When a tantalum substitutional on zirconium in HfZr2N3 (P-3m1, #164) (12.5% Ta substitution) is calculated with DFT (PBEsol), the average DOS within approximately ±0.4 eV of the Fermi level is 0.304 states/eV per atom.

We ran DFT (r2SCAN) on a carbon substitutional on boron in Fe2B (I4/mcm, #140) (25% C substitution) and found that its average DOS within approximately ±0.4 eV of the Fermi level is 0.462 states/eV per atom, its spin polarisation in the vicinity of the Fermi level is -33.21 %, its net spin magnetisation per cell is 18.69 μB and its largest local spin magnetic moment μ_spin is 2.497 μB.

We ran DFT (r2SCAN) on RuCu2Al3 (Pmma) and found that its average DOS within approximately ±0.4 eV of the Fermi level is 0.289 states/eV per atom.

We ran AM05 on La2TiMoN4 (P-6m2, #187) and found that its average DOS within approximately ±0.4 eV of the Fermi level is 0.248 states/eV per atom.

We ran DFT (r2SCAN) on a neutral native nitrogen interstitial in WC-type NbN (36-atom simulation cell, -0.5% equibiaxial strain parallel to (0001)) and found that its average DOS within approximately ±0.4 eV of the Fermi level is 0.132 states/eV per atom.

We ran DFT (PBEsol) on a phosphorus substitutional on nitrogen (site 3 of 4) in Ta3Mo3N4 (P4mm, #99) (25% P substitution) and found that its average DOS within approximately ±0.4 eV of the Fermi level is 0.437 states/eV per atom.

When Li9Al4 (C2/m, #12) is calculated with DFT (PBEsol), the average DOS within approximately ±0.4 eV of the Fermi level is 0.261 states/eV per atom.

We ran PBE+D3(BJ) on SnGe3 (P6_3mc, #186) and found that its average DOS within approximately ±0.4 eV of the Fermi level is 0.099 states/eV per atom.

When an aluminum substitutional on zinc (site 1 of 3) in Ag3Zn3Sn2 (Pm, #6) (with 8.33% aluminum and -0.5% equibiaxial strain parallel to (010) in the ordered crystal's frame) is calculated with WC, the average DOS within approximately ±0.4 eV of the Fermi level is 0.292 states/eV per atom.

We ran DFT (r2SCAN) on Bi substituting for Si (next to 2 Mo, 5 Si and 3 W) in W2MoSi6 (C2/m) (1 in 30) and found that its average DOS within approximately ±0.4 eV of the Fermi level is 0.116 states/eV per atom.

When a neutral vacant iron site in CdI2-type FeI2 (24-site supercell) is calculated with rev-vdW-DF2, the average DOS within approximately ±0.4 eV of the Fermi level is 1.087 states/eV per atom, the spin polarisation in the vicinity of the Fermi level is -17.85 %, the net spin magnetisation per cell is 3.235 μB and the largest local spin magnetic moment μ_spin is 3.412 μB.

When ZrTiN2 (R-3m) is calculated with DFT (PBEsol), the average DOS within approximately ±0.4 eV of the Fermi level is 0.359 states/eV per atom.

We ran r²SCAN+rVV10 on a cadmium substitutional on gold in LiAuSn (P6_3/mmc, #194) (25% Cd substitution) and found that its average DOS within approximately ±0.4 eV of the Fermi level is 0.289 states/eV per atom.

When P substituting for Ge (site 8 of 9) in SnGe9 (Cm) (1 in 27) is calculated with DFT (r2SCAN), the average DOS within approximately ±0.4 eV of the Fermi level is 0.133 states/eV per atom.

We ran DFT (PBEsol) on NbW2MoSe8 (P3m1) and found that its average DOS within approximately ±0.4 eV of the Fermi level is 0.214 states/eV per atom.

When Ge3C (P3m1, #156) is calculated with GFN1-xTB (tight binding), the average DOS within approximately ±0.4 eV of the Fermi level is 0.142 states/eV per atom.

We ran DFT (r2SCAN) on LaCo2Ge (R-3m, #166) and found that its average DOS within approximately ±0.4 eV of the Fermi level is 0.847 states/eV per atom.

We ran PBE+D3(BJ) on Bi substituting for Te (site 1 of 2) in Sn4SSe5Te2 (P3m1) (16.7% Bi) and found that its average DOS within approximately ±0.4 eV of the Fermi level is 0.279 states/eV per atom.

When Hf2SSe2Te (P3m1, #156) is calculated with r²SCAN+D3(BJ) (remark: doubtful), the average DOS within approximately ±0.4 eV of the Fermi level is 0.123 states/eV per atom.

We ran DFT-LDA on a nickel substitutional on lithium in LiHg3 (P6_3/mmc, #194) (1-in-6 replacement) and found that its average DOS within approximately ±0.4 eV of the Fermi level is 0.311 states/eV per atom.

When substitutional iron in Cu (1-in-27 replacement) is calculated with DFT (PBE) (remark: doubtful), the average DOS within approximately ±0.4 eV of the Fermi level is 0.410 states/eV per atom.

When a chlorine substitutional on selenium (next to 1 Mo and 2 Ta) in a sheet of TaMoSe4 (1-in-24 replacement) is calculated with optB88-vdW, the average DOS within approximately ±0.4 eV of the Fermi level is 0.444 states/eV per atom.

We ran DFT (PBE) on neutral rhodium on the tellurium site in NiAs-type RhTe (32-site supercell) and found that its average DOS within approximately ±0.4 eV of the Fermi level is 0.698 states/eV per atom.

When B2 MgAu (Pm-3m, #221) is calculated with SCAN, the average DOS within approximately ±0.4 eV of the Fermi level is 0.267 states/eV per atom.